alpha-cristobalite SiO2 (101) surface carrying 4.9 × 10¹⁴ single silanols/cm², band of the bend of OH bonded to Si (the 2nd highest in wavenumber of 6 such; one mode per cell) at the reacting site before the step Si-O-H* + HfCl4 → Si-O-HfCl3* + HCl (earlier: SiCl4 binds at O-H and loses Cl as HCl, then H2O replaces the grafted group's Cl with OH, releasing HCl (three times)), simulation cell of 1.6 nm² by rev-vdW-DF2 (remark: not checked against measurements) => surface-normal component of the infrared intensity per cell 13 km/mol